bixbyite indium oxide (space group Ia-3, No. 206), substitutional N on the O site (N_O), total spin moment of 1 μB in the 0 charge state and 0 μB in the -1 charge state by HISS (remark: such barriers missed their lab check, and real ones can be far lower) -> classical electron-capture energy barrier from the crossing of the configuration-coordinate curves, initial charge 0 0.02 eV, Marcus activation energy for electron capture by the defect in charge state 0 0.01 eV
ZrSi2 (space group Cmcm), Mn on Zr's site, rich limits set by the pure elements or spontaneous vacancies, ignoring other compounds by RPBE on r2SCAN geometries (remark: not checked against measurements) -> solution energy of Mn under Zr-rich conditions, relative to bulk Mn 2.39 eV, solution energy of Mn under Si-rich conditions, relative to bulk Mn 0.73 eV
Si(100)-(2×1), with one NH2 and one H on each dimer, and every NH2 on the same side of the row, band of the rock of CH3 bonded to C (mixed with the rock of CH2 bonded to C and N; the lower in wavenumber of 2 such; 2 modes per cell) at the reacting site after the step N-H* + Hf(NEtMe)4 → N-Hf(NEtMe)3* + HNEtMe, 1.2 nm² cell by rev-vdW-DF2 (remark: not checked against measurements; the product may have lower forms) -> per-cell infrared absorption intensity for light polarized normal to the surface 1.3 km/mol
Ir(111)-(2×2) with 0.25 ML of O in fcc sites, C atom (in C4H12N2Si; bonded to 3 H and N; one of 4 alike) of reacted SiH2(NMe2)2 (split into C4H12N2Si (on Ir and O), H (on O) and H (on Ir)), adsorption density 0.98 nm⁻² by PBEsol ΔSCF on r2SCAN+rVV10 geometries (remark: its lab check passed, but had no case like this; other products may be lower; the hole is probably overscreened in this small cell) -> EB(C 1s) (EF = 0, calibrated to one experimental line) 285.82 eV
SiH(CH3)3 adsorbed on Pt(111) by rev-vdW-DF2 -> length of the C–Si bond in the adsorbed state 1.88 angstrom, length of the Si–H bond in the adsorbed state 1.50 angstrom
the reaction Co(acac)3* → Co(acac)2* + acac* on Co/Si-terminated CoSi(100) precovered with 2.6 CH3 per nm², 1.56 nm² cell, acac: acetylacetonate by harmonic transition-state theory on r2SCAN+rVV10//rev-vdW-DF2 (remark: the same calculation in rev-vdW-DF2 missed its lab check on clean surfaces' barriers; the surface itself rearranges; DFT didn't follow the whole path; an earlier saddle may be higher; the slab's lower magnetic state isn't used; may be too fast, as any rise to the separated fragments isn't counted) -> base-10 logarithm of the forward reaction rate constant in s⁻¹ at 200 °C -3.5, base-10 logarithm of the forward reaction rate constant in s⁻¹ at 300 °C -0.7, base-10 logarithm of the forward reaction rate constant in s⁻¹ at 400 °C 1.2
the product complex of the gas-phase silylation ZrF4 + Si2Cl6 → Zr(SiCl3)F3 + SiCl3F, singlet by PBE0-D3(BJ)//ωB97X-D3(BJ) (remark: not checked against measurements) -> enthalpy minus the summed enthalpies of the isolated reactants, all at 298 K 48.3 kJ mol⁻¹
alpha-alumina (space group R-3c, No. 167), Mg–Mg complex (Mg_Al–Mg_Al), charge -1, spin 1/2, about C1 symmetry, nucleus: O with 2 Al at 1.83 to 1.95 Å and 2 Mg at 2.02 to 2.29 Å, with the most spin by HSE06 -> local p-channel spin population (PAW-sphere projection) 0.610 electrons
the reaction Rh(acac)(cod)* → Rh(CH3C(O)CHC(CH2)O)(cod)* + H* on Rh(211) precovered with 7.9 NH per nm², 1.78 nm² cell, acac: acetylacetonate, cod: 1,5-cyclooctadiene by optB88-vdW//rev-vdW-DF2 (remark: the same calculation in rev-vdW-DF2 missed its lab check on clean surfaces' barriers; any barrier to entering the layer is left out) -> Ea,app (from the gas-phase reactant) -0.44 eV
amorphous In-Ga oxide (In:Ga = 1:5), In atom (bonded to 5 O; 3.84 Å from the defect) at an O vacancy (charge +2; the missing O was bonded to 3 Ga; nearest metals Ga at 1.7 Å, Ga at 2.1 Å, Ga at 2.2 Å, Ga at 2.5 Å and Ga at 3.3 Å) by r2SCAN (remark: not checked against measurements; a learned potential made the glass; without the cell's charged background, about 0.2 eV higher per unit of positive charge; with the core hole its sign may differ) -> initial-state In 1s core-level shift (CLS) from the mean In binding energy in the defect-free film 0.27 eV, initial-state contribution to the In 1s binding energy shift, referenced to the same atom with no defect present -0.05 eV
bare β-Si3N4(0001), reaction ZrCl4 → ZrCl3* + Cl* (dissociative adsorption), A_cell = 1.50 nm² by r2SCAN+rVV10 (remark: other bonds change too) -> saddle-point distance R(Zr···N) of the bond formed in the reaction 2.20 angstrom, saddle-point distance R(Cl···Si) of the bond formed in the reaction 2.65 angstrom, TS bond length of the scissile Zr-Cl bond 4.03 angstrom
(Sr, Hf) co-substituted perovskite BaTiO3 (1 Sr on Ba sites and 1 Hf on Ti sites per 8 formula units), single SQS, zero stress, space group R3m by r2SCAN+rVV10 (remark: not checked against measurements) -> ECN of Sr 11.5, largest strontium shift from the ideal position 0.17 angstrom, ⟨Ti–X⟩ bond length 1.946 angstrom, length of the shortest bond to any titanium atom 1.863 angstrom, ECN of Ti 5.1, largest titanium shift from the ideal position 0.19 angstrom